* iron germanide (Fe2Ge3) in #116: BEEF-vdW formation energy -0.02 eV atom⁻¹
* BiCuOSe in #129: PBEsol formation energy -0.69 eV atom⁻¹